We ran HSE06 on r2SCAN geometries on an In atom (bonded to 6 O; 2.73 Å from the defect) at an O vacancy holding two H (charge +2; as one H on metal and a hydroxyl; the missing O was bonded to 3 In and 1 Ga; nearest metals In at 2.1 Å, Ga at 2.2 Å, In at 2.2 Å, In at 2.5 Å and In at 3.4 Å) in amorphous ternary oxide containing indium and gallium in a mole ratio of 3 to 1 (remark: such values missed their lab check, which had only other elements; a learned potential made the glass; the sign means little, as η is near 1) and found that its QCC C_Q for In-115 is 201 MHz. We ran HSE06 on r2SCAN geometries on an In atom (bonded to 5 O at 2.08 to 2.27 Å) in amorphous ternary oxide containing indium and gallium in a mole ratio of 2 to 1 (pristine structure from quench run 3) (remark: such values missed their lab check, which had only other elements; a learned potential made the glass) and found that its QCC C_Q for In-115 is 354 MHz. When an In atom (bonded to 5 O at 2.08 to 2.27 Å) in amorphous In-Ga-Zn oxide (In:Ga:Zn = 3:2:1) (defect-free, quenched sample 5) is calculated with r2SCAN meta-GGA (remark: such values missed their lab check, which had only other elements; a learned potential made the glass), the QCC C_Q for In-115 is 286 MHz and the asymmetry parameter η of the electric field gradient tensor is 0.55. When an In atom (bonded to 5 O; 3.36 Å from the defect) at an O vacancy with one H 2.5 Å away (charge -1; as H on metal; the missing O was bonded to 3 In and 1 Zn; the metals nearest to the vacant site are In at 1.6 Å, In at 1.8 Å, Zn at 2.7 Å, In at 2.7 Å and In at 3.3 Å) in amorphous In-Ga-Zn oxide (In:Ga:Zn = 5:1:3) is calculated with r2SCAN meta-GGA (remark: such values missed their lab check, which had only other elements; a learned potential made the glass; metals trap two of the electrons, and in HSE06 such forms are almost never as stable as charge +1), the QCC C_Q for In-115 is -183 MHz and the asymmetry parameter η of the electric field gradient tensor is 0.52. We ran LAK on r2SCAN geometries on an In atom (bonded to 5 O; to 6 O without the defect; 3.86 Å from the defect) at interstitial H (charge -1; as a hydroxyl; nearest metals Zn at 2.4 Å, Zn at 2.5 Å, In at 2.9 Å, Zn at 3.0 Å and In at 3.1 Å) in amorphous In-Zn oxide (In:Zn = 1:2) (remark: such values missed their lab check, which had only other elements; a learned potential made the glass; it may ionize in a larger cell; metals trap two of the electrons, and in HSE06 such forms are almost never as stable as charge +1; includes a lasting rearrangement of the glass) and found that its QCC C_Q for In-115 is 157 MHz. We ran HSE06 on r2SCAN geometries on an In atom (neighbours O at 2.18, 2.21, 2.23, 2.29 and 2.43 Å; H at 1.72 Å; nearest metal Ga at 3.04 Å; 1.72 Å from the defect) at interstitial H (charge -1; as H on metal; nearest metals In at 1.7 Å, In at 3.0 Å, Ga at 3.1 Å, Ga at 3.3 Å and Ga at 3.6 Å) in non-crystalline In–Ga–Zn oxide with [In]:[Ga]:[Zn] = 2:3:1 (remark: such values missed their lab check, which had only other elements; a learned potential made the glass; usually not the lowest form at this charge) and found that its QCC C_Q for In-115 is -429 MHz and its asymmetry parameter η of the electric field gradient tensor is 0.18. When an In atom (bonded to 5 O; 3.96 Å from the defect) at interstitial H (charge -1; as H on metal; nearest metals Zn at 1.7 Å, In at 1.8 Å, Zn at 2.7 Å, Zn at 2.8 Å and Zn at 3.0 Å) in amorphous In-Ga-Zn oxide (In:Ga:Zn = 2:1:3) is calculated with r2SCAN meta-GGA (remark: such values missed their lab check, which had only other elements; a learned potential made the glass; usually not the lowest form at this charge; includes a lasting rearrangement of the glass), the QCC C_Q for In-115 is 53 MHz and the asymmetry parameter η of the electric field gradient tensor is 0.45. We ran LAK on r2SCAN geometries on an In atom (bonded to 5 O; 3.15 Å from the defect) at interstitial H (charge +1; as a hydroxyl; nearest metals In at 2.6 Å, In at 2.8 Å, In at 2.9 Å, In at 2.9 Å and In at 3.1 Å) in amorphous ternary oxide containing indium and zinc in a mole ratio of 5 to 1 (remark: such values missed their lab check, which had only other elements; a learned potential made the glass) and found that its QCC C_Q for In-115 is -191 MHz.